According to r²SCAN+rVV10, a hexagonal wurtzite Al$_{0.67}$Sc$_{0.33}$N(0001) slab between the Ti-terminated (111) surfaces of two TiN electrodes shorted together (8 cation planes thick, ordered alloy with zigzag chains of the rarer cation, rock-salt TiN strained to fit the film, abrupt single-domain model, polarized from bottom to top, with one added N atom in the top electrode, one per 55 Å², neutral cell, planes counted from the interface that the polarization points away from) (remark: not checked against measurements; the electrode is strained by up to 5.6%) has a layer-resolved density of states at E$_{F}$ for cation layer 7 of 0.0071 per eV per cation and a layer-resolved density of states at E$_{F}$ for cation layer 8 of 0.027 per eV per cation. At the r²SCAN+rVV10 level, an orthorhombic (Pca2_1) Hf$_{0.5}$Zr$_{0.5}$O$_{2}$(001) ferroelectric capacitor with Ta-terminated TaN(111) electrodes at zero bias (8 cation planes thick, ordered alloy, rock-salt TaN strained to fit the film, abrupt single-domain model, polarization counted from cubic fluorite, with 1/2 O removed for each outermost cation at its top interface, polarized toward the top interface, planes counted from the interface that the polarization points away from) (remark: not checked against measurements; an electrode reconstructed) shows a layer-resolved density of states at E$_{F}$ for cation layer 7 of 0.040 per eV per cation and a layer-resolved density of states at E$_{F}$ for cation layer 8 of 0.24 per eV per cation. At the r²SCAN+rVV10 level, a shorted capacitor of polar (Pca21) ZrO2 (001) between Ti-ended TiN(111) electrodes (8 cation planes thick, rock-salt TiN strained to fit the film, abrupt single-domain model, polarization counted from cubic fluorite, with 1 O added for each outermost cation at its top interface, polarized toward the top interface, planes counted from the interface that the polarization points away from) (remark: not checked against measurements) shows a layer-resolved density of states at E$_{F}$ for cation layer 7 of 0.039 per eV per cation and a layer-resolved density of states at E$_{F}$ for cation layer 8 of 0.12 per eV per cation. According to r²SCAN+rVV10, a tetragonal PbZr$_{0.5}$Ti$_{0.5}$O$_{3}$(001) thin film (space group P4mm) with platinum (001) top and bottom electrodes shorted together (16 cation planes thick, ending in (Zr,Ti)O2 below and PbO above, ordered alloy, fcc Pt strained to fit the film, abrupt single-domain model, polarized toward the top interface, planes counted from the interface that the polarization points away from) (remark: not checked against measurements) has a layer-resolved density of states at E$_{F}$ for cation layer 7 of 6.8e-07 per eV per cation, a layer-resolved density of states at E$_{F}$ for cation layer 8 of 1.1e-07 per eV per cation, a layer-resolved density of states at E$_{F}$ for cation layer 9 of 6.1e-07 per eV per cation, a layer-resolved density of states at E$_{F}$ for cation layer 10 of 8.7e-07 per eV per cation, a layer-resolved density of states at E$_{F}$ for cation layer 11 of 1.1e-05 per eV per cation and a layer-resolved density of states at E$_{F}$ for cation layer 12 of 2.9e-05 per eV per cation. At the r²SCAN+rVV10 level, (001)-oriented polar orthorhombic Hf$_{0.5}$Zr$_{0.5}$O$_{2}$ (space group Pca2_1) between short-circuited (0001)-oriented titanium electrodes (8 cation planes thick, ordered alloy, hcp Ti strained to fit the film, abrupt single-domain model, polarization counted from cubic fluorite, polarized from bottom to top, with one O moved from the film's outermost layer into the electrode at the bottom interface, one per 79 Å², neutral cell, planes counted from the interface that the polarization points away from) (remark: not checked against measurements; the film became distorted at an interface) shows a layer-resolved density of states at E$_{F}$ for cation layer 7 of 0.036 per eV per cation and a layer-resolved density of states at E$_{F}$ for cation layer 8 of 0.20 per eV per cation. According to r²SCAN+rVV10, a tetragonal PbZr$_{0.5}$Ti$_{0.5}$O$_{3}$(001) thin film (space group P4mm) with rhodium (001) top and bottom electrodes shorted together (16 cation planes thick, ending in (Zr,Ti)O2 below and PbO above, ordered alloy, fcc Rh strained to fit the film, single domain, polarized toward the top interface, planes counted from the interface that the polarization points away from) (remark: not checked against measurements; the electrode is strained by up to 6.0%) has a layer-resolved density of states at E$_{F}$ for cation layer 7 of 3.4e-06 per eV per cation, a layer-resolved density of states at E$_{F}$ for cation layer 8 of 3.8e-07 per eV per cation, a layer-resolved density of states at E$_{F}$ for cation layer 9 of 1.4e-06 per eV per cation, a layer-resolved density of states at E$_{F}$ for cation layer 10 of 1.7e-06 per eV per cation, a layer-resolved density of states at E$_{F}$ for cation layer 11 of 2.3e-05 per eV per cation and a layer-resolved density of states at E$_{F}$ for cation layer 12 of 5.6e-05 per eV per cation. At the r²SCAN+rVV10 level, (0001)-oriented wurtzite-type Al$_{0.86}$B$_{0.14}$N between Mo-terminated MoN(0001) electrodes at zero bias (8 cation planes thick, ordered alloy with zigzag chains of the rarer cation, NiAs-type MoN strained to fit the film, single domain, planes counted from the interface that the polarization points away from) (remark: not checked against measurements; the electrode is strained by up to 6.4%; an interface reacted) shows a layer-resolved density of states at E$_{F}$ for cation layer 7 of 0.0037 per eV per cation and a layer-resolved density of states at E$_{F}$ for cation layer 8 of 0.027 per eV per cation. At the r²SCAN+rVV10 level, a w-ZnO(0001) parallel-plate capacitor (WSi$_{2}$(110) plates, shorted, V = 0) (8 cation planes thick, tetragonal WSi2 strained to fit the film, abrupt single-domain model, planes counted from the interface that the polarization points away from) (remark: not checked against measurements; the electrode is strained by up to 5.8%) shows a layer-resolved density of states at E$_{F}$ for cation layer 7 of 0.014 per eV per cation and a layer-resolved density of states at E$_{F}$ for cation layer 8 of 0.089 per eV per cation. At the r²SCAN+rVV10 level, an orthorhombic (Pca2_1) Hf$_{0.5}$Zr$_{0.5}$O$_{2}$(001) ferroelectric capacitor with O-terminated IrO$_{2}$(100) electrodes at zero bias (8 cation planes thick, ordered alloy, rutile IrO2 strained to fit the film, abrupt single-domain model, polarization counted from cubic fluorite, with 1/2 O removed and 1/2 F added for each outermost cation at its top interface, polarized toward the top interface, planes counted from the interface that the polarization points away from) (remark: not checked against measurements; an electrode reconstructed; the film became distorted at an interface) shows a layer-resolved density of states at E$_{F}$ for cation layer 7 of 0.0017 per eV per cation and a layer-resolved density of states at E$_{F}$ for cation layer 8 of 0.034 per eV per cation. At the r²SCAN+rVV10 level, (001)-oriented polar orthorhombic HfO$_{2}$ (space group Pca2_1) between short-circuited (110)-oriented molybdenum electrodes (8 cation planes thick, bcc Mo strained to fit the film, abrupt single-domain model, polarization counted from cubic fluorite, with 1 O added for each outermost cation at its top interface, polarized away from the top interface, planes counted from the interface that the polarization points away from) (remark: not checked against measurements) shows a layer-resolved density of states at E$_{F}$ for cation layer 7 of 0.0064 per eV per cation and a layer-resolved density of states at E$_{F}$ for cation layer 8 of 0.15 per eV per cation. According to r²SCAN+rVV10, the bottom W(110) / wurtzite Al$_{0.67}$Sc$_{0.33}$N (0001) / top Al(111) capacitor at short circuit (8 cation planes thick, ordered alloy with zigzag chains of the rarer cation, bcc W and fcc Al strained to fit the film, abrupt single-domain model, polarized away from the top interface, planes counted from the interface that the polarization points away from) (remark: not checked against measurements; an electrode reconstructed) has a layer-resolved density of states at E$_{F}$ for cation layer 7 of 0.010 per eV per cation and a layer-resolved density of states at E$_{F}$ for cation layer 8 of 0.046 per eV per cation. At the r²SCAN+rVV10 level, a shorted capacitor of polar (Pca21) Hf0.5Zr0.5O2 (001) between Mo(110) electrodes (8 cation planes thick, ordered alloy, bcc Mo strained to fit the film, abrupt single-domain model, polarization counted from cubic fluorite, with Sr in place of all the outermost cations and 1 O removed for each outermost cation at its top interface, polarized toward the top interface, planes counted from the interface that the polarization points away from) (remark: not checked against measurements; the film became distorted at an interface) shows a layer-resolved density of states at E$_{F}$ for cation layer 7 of 0.0046 per eV per cation and a layer-resolved density of states at E$_{F}$ for cation layer 8 of 0.053 per eV per cation. According to r²SCAN+rVV10, a tetragonal BaTiO$_{3}$(001) thin film (space group P4mm) with platinum (001) top and bottom electrodes shorted together (N = 17 cation planes, BaO terminating layer, fcc Pt strained to fit the film, abrupt monodomain model, 100% Pb on the outermost cation sites of the top interface, P pointing away from the top interface, layer index starting at the interface P points away from) (remark: not checked against measurements) has a layer-resolved density of states at E$_{F}$ for cation layer 7 of 1.2e-06 per eV per cation, a layer-resolved density of states at E$_{F}$ for cation layer 8 of 1.1e-05 per eV per cation, a layer-resolved density of states at E$_{F}$ for cation layer 9 of 8.4e-08 per eV per cation, a layer-resolved density of states at E$_{F}$ for cation layer 10 of 3.2e-06 per eV per cation, a layer-resolved density of states at E$_{F}$ for cation layer 11 of 4.7e-08 per eV per cation and a layer-resolved density of states at E$_{F}$ for cation layer 12 of 2.9e-05 per eV per cation. At the r²SCAN+rVV10 level, a tetragonal PbZr$_{0.5}$Ti$_{0.5}$O$_{3}$(001) thin film (space group P4mm) with nickel (001) top and bottom electrodes shorted together (17 cation planes thick, ending in (Zr,Ti)O2, ordered alloy, fcc Ni strained to fit the film, abrupt single-domain model, planes counted from the interface that the polarization points away from) (remark: not checked against measurements) shows a layer-resolved density of states at E$_{F}$ for cation layer 7 of 2.6e-06 per eV per cation, a layer-resolved density of states at E$_{F}$ for cation layer 8 of 7.5e-07 per eV per cation, a layer-resolved density of states at E$_{F}$ for cation layer 9 of 1.6e-06 per eV per cation, a layer-resolved density of states at E$_{F}$ for cation layer 10 of 4.8e-06 per eV per cation, a layer-resolved density of states at E$_{F}$ for cation layer 11 of 3.8e-05 per eV per cation and a layer-resolved density of states at E$_{F}$ for cation layer 12 of 0.00013 per eV per cation.